Q: What does SCAN give for Cu₂AlGaSe₂Te₂ (C2, monoclinic) (remark: doubtful: it includes the strain energy of another functional's geometry)?
A: The mixing energy relative to CuAlSeTe and CuGaSeTe in the I212121 structure is 4.821 meV per atom.